crystal; symmetry; case; method; remark; result
stannite CuZn₂GaS₄; -; -; DFT-r2SCAN; -; "average vibrational frequency of the copper atoms 117 cm⁻¹; average vibrational frequency of the zinc atoms 150 cm⁻¹; average vibrational frequency of the gallium atoms 184 cm⁻¹; average vibrational frequency of the sulfur atoms 282 cm⁻¹"
orthorhombic HoAlO₃; Pnma; 600 K; DFT-r2SCAN; -; "upper cut-off frequency enclosing 50% of the integrated spectral thermal conductivity κ(ω) for 100 nm grains 84 cm⁻¹; upper cut-off frequency enclosing 90% of the integrated spectral thermal conductivity κ(ω) for 100 nm grains 479 cm⁻¹"
rhombohedral perovskite LaAlO₃; -; electron transport; r2SCAN + SOC; -; "thermopower at 600 K for a doping level of 1e+18 cm⁻³ -605 uV/K; thermopower at 600 K for a doping level of 1e+19 cm⁻³ -408 uV/K; thermopower at 600 K for a doping level of 1e+20 cm⁻³ -217 uV/K; thermopower at 600 K for a doping level of 1e+21 cm⁻³ -70 uV/K"
monoclinic Sr₂MnWO₆; P2₁/c; -; r2SCAN+U; -; "average vibrational frequency of the strontium atoms 129 cm⁻¹; average vibrational frequency of the manganese atoms 199 cm⁻¹; average vibrational frequency of the tungsten atoms 192 cm⁻¹; average vibrational frequency of the oxygen atoms 406 cm⁻¹"
hexagonal NaSrP; P6̄2m; -; r2SCAN+rVV10; -; volume 25.1 Å3/atom
Ca5Te4S; Immm; -; r2SCAN+rVV10; -; volume 30.1 Å3/atom
Ca5FeO6; C2/m; -; r2SCAN+U; -; "average on-site force constant of Ca 160 N/m; average on-site force constant of Fe 96 N/m; average on-site force constant of O 126 N/m"
monoclinic SnSe₅; C2/m; -; r2SCAN+rVV10; -; formation enthalpy -0.12 eV per atom
monoclinic Ba₂GeTe₂Se₂; P2₁/m; -; r2SCAN and r2SCAN+rVV10; -; "optical dielectric constant 6.33; lattice contribution to the permittivity ε_latt 6.08; real part of the refractive index 2.52; n_max − n_min 0.125; below-bandgap Fresnel reflectance 0.186; electronic part of the polarisability (αel) 36.1 Å³ per formula unit"
orthorhombic BaFe₂Se₃; Pmc2₁; -; r2SCAN+rVV10 and PBEsol+U; -; "maximum longitudinal piezoelectric modulus e 0.27 C/m2; maximum d33 over all directions 7.3 pC/N; largest shear piezoelectric modulus d 7.1 pC/N; magnitude of the piezoelectric charge constant under hydrostatic pressure 4.0 pC/N; highest longitudinal piezoelectric coefficient g 39.5 mV m/N; (k_t²)_max 0.8 %"
kagome-staircase Ni₃V₂O₈; -; Ni 2p3/2 level; r2SCAN+U; -; core-level binding energy referenced to the VBM 856.36 eV
cubic Au₃InTiTe₄; P4̄3m; -; r2SCAN+rVV10 and r2SCAN; -; "main Raman peak position 165 cm⁻¹; percentage of the total Raman spectral area in the strongest line 53; scattering efficiency per unit path length and solid angle of the strongest Raman peak 48000 ×10⁻⁹ per cm per sr; spectrally integrated Raman efficiency (all bands) 90000 ×10⁻⁹ per cm per sr; Tr(ε∞)/3 12.73"
tetragonal Hf₃Pt₄Bi₂Sb₂; I4̄2m; -; r2SCAN + SOC; The undoped crystal's own electrons and holes change the coefficient by 10 μV/K or more up to 10¹⁸ per cm³ at 600 K and up to 10¹⁹ at 900 K, and the second set's often at heavier doping and lower temperature too. Those values, of which some even have their sign reversed, hang on the gap, and on giving electrons and holes the same relaxation time. HSE06 gives these bands a gap of 0.71 eV; "Seebeck coefficient at zero doping and 300 K with 1/τ(E) ∝ DOS(E) -738 uV/K; Seebeck coefficient at zero doping and 600 K with 1/τ(E) ∝ DOS(E) -421 uV/K; Seebeck coefficient at zero doping and 900 K with 1/τ(E) ∝ DOS(E) -292 uV/K"
TaSe3; P21/m; electrons; HSE06 + SOC; -; "thermopower at 300 K for a doping level of 1e+18 cm⁻³ 38 uV/K; thermopower at 300 K for a doping level of 1e+19 cm⁻³ 26 uV/K; thermopower at 300 K for a doping level of 1e+20 cm⁻³ -58 uV/K; thermopower at 300 K for a doping level of 1e+21 cm⁻³ -6 uV/K"
tetragonal BiGa₂S₄; P4/nnc; 600 K; DFT-r2SCAN; -; "upper cut-off frequency enclosing 50% of the integrated spectral thermal conductivity κ(ω) for 100 nm grains 46 cm⁻¹; upper cut-off frequency enclosing 90% of the integrated spectral thermal conductivity κ(ω) for 100 nm grains 122 cm⁻¹"
triclinic Ca₂AgCuF₈; P1̄; -; DFT-r2SCAN; -; "one-dimensional rms displacement of Ag atoms at 298 K 0.097 angstrom; one-dimensional rms displacement of Ca atoms at 298 K 0.089 angstrom; one-dimensional rms displacement of Cu atoms at 298 K 0.103 angstrom; one-dimensional rms displacement of F atoms at 298 K 0.114 angstrom"